Q: What does DFT-r2SCAN give for Ta4RhCo [No. 124]?
A: The lattice constant a is 6.181 Å and the lattice constant c is 5.068 Å.

Task: estimate the MS-PBEl result for a NbNi3(0001) slab [No. 194] (8.5 Å thin film).
Answer: work function 4.75 eV

Q: What does DFT-HSE06 give for the (110) surface of Y4ScAu5 [P4/mmm] (4.9 Å film)?
A: The calculated band gap is 0.00 eV.

Task: estimate the DFT-HSE06 result for a substitutional manganese impurity at the tantalum site (site 2 of 2) in TaIr [No. 51] (1 out of 12).
Answer: density of states within about 0.4 eV of the Fermi level 0.538 states/eV per atom, spin polarisation near the Fermi level -2.83 %, net spin moment of the cell 3.781 μB and largest spin moment on one atom 4.159 μB